DFT results

With DFT-HSE06, we obtain for a Ti-for-Hf substitution neighboring the Li interstitial in monoclinic hafnium dioxide in #14 (charge -1, spin 1, about C1 symmetry, nucleus: O with 1 Li at 2.14 Å, 3 Hf at 2.16 to 2.22 Å and 1 Ti at 2.29 Å, 2.29 Å from the atom with the most spin) a smallest-magnitude principal value of the ¹⁷O hyperfine tensor of -0.52 MHz, a ¹⁷O principal hyperfine coupling constant (middle by magnitude) of 1.26 MHz, a ¹⁷O HFC principal value Aii (greatest in magnitude) of 2.46 MHz and an A_iso^core(¹⁷O) of 0.28 MHz.

With DFT-HSE06, we obtain for a Pt-for-Al substitution in sapphire (aluminium oxide) (charge +2, spin 1/2, about C1 symmetry, nucleus: O with 4 Al at 1.84 to 2.05 Å, 3.46 Å from the atom with the most spin) a smallest-magnitude principal value of the ¹⁷O hyperfine tensor of 1.67 MHz, a ¹⁷O principal hyperfine coupling constant (middle by magnitude) of 1.78 MHz, a ¹⁷O HFC principal value Aii (greatest in magnitude) of -15.4 MHz and an A_iso^core(¹⁷O) of 4.63 MHz.